Simulation summary

1. anatase TiO<sub>2</sub>, Co-for-Ti substitution, N↑ − N↓ equivalent to 3 μB at q = +2 and 2 μB at q = +1, higher-lying local minimum at q = +2: HISS (remark: the same atoms are lower as another defect; such values missed their lab check) vertical photoluminescence energy for electron capture at charge +2 2.13 eV
2. AlN, Ga-for-Al substitution adjacent to a S-for-N substitution, charge 0, spin 1/2, about Cs symmetry, nucleus: N with 4 Al at 1.86 to 1.90 Å, 3.21 Å from the atom with the most spin: hybrid DFT (HSE06) ¹⁴N principal hyperfine coupling constant (smallest in magnitude) 21.5 MHz, intermediate-magnitude principal value of the ¹⁴N hyperfine tensor 21.6 MHz, largest-magnitude principal value of the ¹⁴N hyperfine tensor 26.5 MHz, core-polarization correction to the ¹⁴N Fermi-contact hyperfine coupling -1.10 MHz
3. Ti<sub>5</sub>Si<sub>3</sub> (P6<sub>3</sub>/mcm), Mn<sub>5</sub>Si<sub>3</sub>-type, uniaxial tension along [10-10], other stress components relaxed: DFT (r2SCAN) true stress at 1% tensile strain 2.45 GPa, true stress at 2.5% tensile strain 5.98 GPa, true stress at 5% tensile strain 11.4 GPa, true stress at 7.5% tensile strain 16.1 GPa, true stress at 10% tensile strain 20.1 GPa, true stress at 12.5% tensile strain 23.3 GPa
4. monoclinic ZrO<sub>2</sub>, Ta-for-Zr substitution adjacent to an interstitial H atom, charge -1, spin 1/2, about C1 symmetry, nucleus: O with 3 Zr at 2.14 to 2.23 Å and 1 Ta at 2.23 Å, 2.23 Å from the atom with the most spin: hybrid DFT (HSE06) isotropic part of the ¹⁷O hyperfine tensor 0.27 MHz, ¹⁷O dipolar hyperfine coupling T (A∥ = a<sub>iso</sub> + 2T) -3.33 MHz, nuclear quadrupole coupling constant of ¹⁷O -1.24 MHz, quadrupole asymmetry parameter 0.25, net spin within the atom's Voronoi cell 0.033 electrons, p-projected spin magnetization within the atom's PAW sphere 0.005 electrons
5. bare, unpassivated (001) surface of the C54 polymorph of TiSi<sub>2</sub>, N atom (bonded to 2 C and Hf, and to Ti of the surface; one of 2 alike) of intact adsorbed Hf(NEtMe)4, adsorbed at a surface density of 0.64 × 10¹⁴ per cm²: r2SCAN+rVV10 (remark: the thin slab distorts; the surface is metastable, as it has a lower form) N-C bond length (min) 1.48 Å, max. N-C bond distance 1.49 Å, N–Hf bond length 2.35 Å, d(N–Ti_surf) 2.13 Å, Δz above the uppermost heavy atom of the adsorbate-free surface 2.3 Å
6. surface reaction SiH<sub>3</sub>CH<sub>3</sub>* → SiH<sub>2</sub>CH<sub>3</sub>* + H* over PtSi(011), Si-terminated, axes b < a < c, with a preadsorbed F density of 7.6 per nm², 1.58 nm² of surface per periodic cell: r2SCAN+rVV10//rev-vdW-DF2 (remark: the same calculation in rev-vdW-DF2 missed its lab check on clean surfaces' barriers; the layer has a lower arrangement that the search missed; the saddle has no imaginary mode on a rigid slab; the surface itself rearranges; counts from the reactant's rearranged layer; the top may be too high, as its layer is in a higher form than the reactant's; may include a further rebuilding of the surface; any barrier to entering the layer is left out) E<sub>a</sub>,app (from the gas-phase reactant) 0.11 eV
7. sapphire (Al<sub>2</sub>O<sub>3</sub>), interstitial Ni atom, charge +3, spin 1/2, about Ci symmetry, nucleus: Al with 6 O at 1.80 to 2.12 Å, 2.85 Å from the atom with the most spin, mean of 2 alike: DD-PBE0 on HSE06 geometries e²qQ/h of ²⁷Al 3.09 MHz, net spin within the atom's Voronoi cell -0.001 electrons
8. normal Hf-O bond in the near-interface region of HfO<sub>2</sub> on In-terminated InAs(001), 3.2 Å into the amorphous HfO2 from interface 1, the upper cation-terminated (001) face of InAs against HfO2, total charge 0, reaction: among the atoms of Hf-O + H2, a step that breaks In-O, In-O, O-Hf, O-Hf, Hf-O and H-H and forms In-O, In-H, O-Hf, O-H, O-Hf, Hf-O and Hf-O: hybrid DFT (HSE06) (remark: one path at one site in one model; not checked against measurements) reaction energy 0.31 eV
9. galena (PbS) (Fm-3m), interstitial Mo atom, each chemical potential set to the energy per atom of the pure element: r2SCAN+rVV10 with HSE06 band edges (remark: a lower state may be missing; not checked against measurements) formation energy ΔE<sub>f</sub> with the Fermi level at the center of the bandgap 2.67 eV, energetically most favorable charge state, Fermi level halfway between VBM and CBM 4 e
10. MgO, F-for-O substitution adjacent to a Ga-for-Mg substitution, charge +1, spin 1/2, about C4v symmetry, nucleus: Mg with 1 F at 1.95 Å and 5 O at 1.99 to 2.10 Å, 4.49 Å from the atom with the most spin: DD-PBE0 on HSE06 geometries (remark: this charge is never the stable one; the isotropic part lacks core polarization) ²⁵Mg isotropic hyperfine coupling constant -2.52 MHz, anisotropic ²⁵Mg hyperfine coupling constant b (A∥ = a + 2b) -0.21 MHz
11. gas-phase protolysis NbCp(CO)4 + N2H4 → Nb(NH2NH)(CO)4 + CpH: ωB97M-V//ωB97X-D3(BJ) (remark: this method missed its lab check on activation energies; the saddle lies below the separated products) enthalpy of activation at 298 K (singlet pathway, from separated reactants) 140.2 kJ/mol
12. initially bare Ge(100), with buckled dimers (p(2×2)), then modified (added Cl: 4.7 per nm²), recoil ejection of Cl from the surface, kick along the outward normal to the Cl atom, which has 1 Cl-Ge bond to the surface and is outermost, 1.28 nm² cell at 0 K: r2SCAN molecular dynamics (remark: this method missed its lab check on differences between elements' cohesive energies; from the kinematics of one elastic head-on hit from behind, so not a sputtering threshold) minimum incident He ion energy to reach the recoil threshold 10.9 eV, minimum incident Ne ion energy to reach the recoil threshold 4.30 eV, minimum incident Ar ion energy to reach the recoil threshold 3.99 eV, minimum incident Kr ion energy to reach the recoil threshold 4.76 eV, minimum incident Xe ion energy to reach the recoil threshold 5.94 eV, electron energy E<sub>e</sub> required to produce the threshold recoil in a head-on elastic collision 60.6 keV
13. dissociation of adsorbed Si<sub>3</sub>H<sub>8</sub> into adsorbed SiH<sub>3</sub>SiHSiH<sub>3</sub> and H on CO-precovered Ni/Si-terminated NiSi(111) (8.6 CO/nm²), 1.16 nm² of surface per periodic cell: harmonic transition-state theory on RPBE//rev-vdW-DF2 (remark: the barrier may be too high, as the path starts above the reactants' lowest state; the surface itself rearranges; the layer rearranges into a higher form than its reference, and a lower one may exist) decadic logarithm of the reactive sticking coefficient at 300 °C in the absence of blocking by the layer -32.5
14. gaseous RhH(OH)Cl3: ωB97X-D3(BJ) (remark: a species has a lower, rearranged form) electric dipole moment 1.09 D
15. amorphous Ga-Zn-O with Ga:Zn = 1:2, O atom (bonded to 4 Zn; 3.93 Å from the defect) at an O vacancy (charge +2; the missing O was bonded to 1 Ga and 3 Zn; nearest metals Zn at 2.3 Å, Zn at 2.8 Å, Zn at 3.3 Å, Zn at 3.3 Å and Zn at 3.6 Å): LAK on r2SCAN geometries (remark: such values missed their lab check; a learned potential made the glass; includes a lasting rearrangement of the glass) ¹⁷O C_Q 3.68 MHz
16. amorphous In<sub>2</sub>O<sub>3</sub> (a-In<sub>2</sub>O<sub>3</sub>), O atom (bonded to 3 In; 2.75 Å from the defect) at an O vacancy holding two H (charge +2; as one H on metal and a hydroxyl; the missing O was bonded to 4 In; nearest metals In at 2.1 Å, In at 2.1 Å, In at 2.4 Å, In at 2.6 Å and In at 3.5 Å): HSE06 on r2SCAN geometries (remark: such values missed their lab check; a learned potential made the glass) ¹⁷O C_Q 5.24 MHz
17. the gas-phase reaction Ir(iPr-amd)3 → Ir(iPr-amd)2 + iPr-amd, iPr-amd: N,N'-diisopropylacetamidinato: a collision-limit estimate on ωB97M-V//PBE0-D3(BJ) (remark: not checked against measurements) log10 of an upper bound on the high-pressure rate constant in s⁻¹ at 200 °C -10.9, log10 of an upper bound on the high-pressure rate constant in s⁻¹ at 300 °C -4.8, log10 of an upper bound on the high-pressure rate constant in s⁻¹ at 400 °C -0.5
18. baddeleyite-type HfO<sub>2</sub>, C-for-O substitution adjacent to a Sn-for-Hf substitution, on O bonded to 3 Hf at 2.08 Å on average, magnetization 0 μB per cell at charge +2 and 1 μB per cell at charge +1, not the lowest-energy form at charge +1: DD-r2SCAN (remark: it has rearranged away from the named sites; one charge is never the lowest (negative U); such values missed their lab check) structural relaxation energy of the q = +2 state from the atomic positions of the q = +1 state 1.29 eV, electron–phonon coupling strength (Huang–Rhys factor) in charge state +2, from the geometry of charge state +1 43, accepting-mode phonon energy ħΩ for charge state +2, along the +2/+1 configuration coordinate 25 meV, structural relaxation energy of the q = +1 state from the atomic positions of the q = +2 state 0.97 eV, electron–phonon coupling strength (Huang–Rhys factor) in charge state +1, from the geometry of charge state +2 39, accepting-mode phonon energy ħΩ for charge state +1, along the +2/+1 configuration coordinate 19 meV
19. reaction Sc(Me-amd)3(g) + 3/2 [AlH(CH3)2]2(g) → Al3Sc(s) + 3 CH3CHNCH3(g) + 3/2 C2H4(g) + 3 HCN(g) + 3 H2(g) + 3 CH4(g), Me-amd: N,N'-dimethylacetamidinate: RPBE//rev-vdW-DF2 (remark: this method missed its lab check, putting depositions too far uphill) Gibbs free energy change at 200 °C for gaseous reactants and products each at 1 bar -1.15 eV
20. β-Ga2O3 (C2/m), N on O's site next to Zn on Ga's site, charge +3, spin 1/2, on the Ga site with 4 O at a mean 1.84 Å and the O site with 3 Ga at a mean 1.91 Å, about Cs symmetry, nucleus: Ga with 6 O at 1.86 to 2.25 Å, 2.62 Å from the atom with the most spin: DD-PBE0 on HSE06 geometries (remark: the sign means little, as η is near 1) C<sub>Q</sub>(⁶⁹Ga) -35.3 MHz
21. ceria (CeO2) (Fm-3m), Cd on Ce's site, with the pure elements as reservoirs: r2SCAN with HSE06 band edges (remark: not checked against measurements) formation energy ΔE<sub>f</sub> with the Fermi level at the center of the bandgap 9.71 eV, energetically most favorable charge state, Fermi level halfway between VBM and CBM -2 e
22. HfSiO<sub>4</sub> (I4<sub>1</sub>/amd), La-for-Hf substitution adjacent to a La-for-Hf substitution, charge -1, spin 1/2, about C2h symmetry, nucleus: O with 1 Si at 1.61 Å, 1 Hf at 2.16 Å and 1 La at 2.27 Å, 4.18 Å from the atom with the most spin, mean of 2 alike: hybrid DFT (HSE06) principal component of A(¹⁷O) with the smallest absolute value 0.72 MHz, principal component of A(¹⁷O) with the second-largest magnitude 0.74 MHz, largest-magnitude principal value of the ¹⁷O hyperfine tensor -24.8 MHz, core correction A<sub>1c</sub> to the ¹⁷O Fermi-contact hyperfine coupling 7.20 MHz
23. short-circuited Mo(110)/Pca2_1-Hf<sub>0.5</sub>Zr<sub>0.5</sub>O<sub>2</sub>(001)/Mo(110) heterostructure, 8 cation planes thick, ordered alloy, bcc Mo strained to fit the film, single domain, polarization counted from cubic fluorite, with In in place of all the outermost cations and 1/2 O removed for each outermost cation at its top interface, polarized away from the top interface: r2SCAN+rVV10 (remark: not checked against measurements) avg. out-of-plane polar cation–anion offset (bulk) 0.29 Å
24. one-electron reduction of [CuF<sub>2</sub>(H<sub>2</sub>O)<sub>4</sub>]⁺ to [CuF<sub>2</sub>(H<sub>2</sub>O)<sub>4</sub>] in aqueous solution: PBE0-D3(BJ)/SMD//B3LYP-D4 with no outer waters and a literature proton hydration energy (remark: the same calculation in ωB97M-V/SMD missed its lab check; the method's mean absolute error on like measurements is 0.38 V) standard electrode potential vs SHE 2.66 V